formula & space group & case & method & result \\
\hline
monoclinic Zr₄Hf₃N₇ & C2/m & neutral hafnium vacancy (V_Hf) (site 2 of 2), 42-atom cell & PBEsol & density of states within about 0.4 eV of the Fermi level 0.288 states/eV per atom \\
trigonal Al₃Cu₂Co & P3m1 & - & PBEsol & elastic constant C13 75.08 GPa; elastic constant C33 275.9 GPa; elastic constant C44 55.12 GPa; largest spin moment on one atom 0.556 μB; Poisson's ratio (Hill average) 0.305; longitudinal speed of sound in a polycrystal 6.015 km/s \\
orthorhombic Pt₂La₃Ge₂ & Immm & - & r²SCAN & density of states within about 0.4 eV of the Fermi level 0.715 states/eV per atom \\
monoclinic Sc₄GeO₈(110) & C2/m & 8.9 Å film & HSE06 & surface energy 1.41 J/m² \\
Ge7S3Se4 & Cm & - & HSE06 & calculated widest gap near the Fermi level 0.424 eV; calculated gap between filled and empty levels 0.424 eV \\
tetragonal Ba₂Se₃(110) & I4₁md & 12.8 Å film & LDA & electron affinity 3.78 eV \\
orthorhombic ordered Na₀.₇₅Li₀.₂₅I & Cmmm & lead at the sodium position (Pb_Na) (site 2 of 2), 1 in 12 & r2SCANh & calculated widest gap near the Fermi level 3.038 eV; calculated gap between filled and empty levels 1.375 eV; net spin moment of the cell 1 μB; largest spin moment on one atom 0.468 μB \\
Ca2RuIrSn4 & Amm2 & - & HSE06 & density of states within about 0.4 eV of the Fermi level 0.358 states/eV per atom \\